We ran one-shot HSE06 on r²SCAN+rVV10 orbitals and geometries on a polar o-phase (Pca21) HfO₂ (100) film with 6 layers of metal ions and vacuum on both sides (polar axis along c, 4 H₂O adsorbed on each surface per 25 Å² cell) (remark: this method missed its lab check; some molecules are loosely bound and turn easily; sensitive to the arrangement of H; the k-mesh can miss a band edge) and found that its ionisation energy from the bulk band edge (mean of both faces) is 6.39 eV.

When a polar o-phase (Pca21) Hf₀.₅Zr₀.₅O₂ (011) film with 8 layers of metal ions and vacuum on both sides (polar axis c, Hf and Zr in alternate planes, with 1 × (O replaced by N on the positive face and O replaced by F on the negative face) per 37 Å² cell) is calculated with one-shot HSE06 on r²SCAN+rVV10 orbitals and geometries (remark: not checked against measurements; the k-mesh can miss a band edge), the IP of the P+ surface is 6.64 eV, the ionization energy of the negative polar surface is 6.82 eV, the electron affinity of the positive polar surface is 1.63 eV, the electron affinity of the negative polar surface is 1.81 eV and the calculated band gap (counting any surface states) is 5.01 eV.

When a free-standing (211) film of 5 cation layers cut from antipolar orthorhombic (Pbca) ZrO2 (indexed on a 10.1 × 5.3 × 5.1 Å cell, with 4 H2O taken up on each face per 91 Å² cell) is calculated with one-shot HSE06 on r²SCAN+rVV10 orbitals and geometries (remark: this method missed its lab check; sensitive to the arrangement of H; the k-mesh can miss a band edge), the ionisation energy from the bulk band edge (mean of both faces) is 7.17 eV.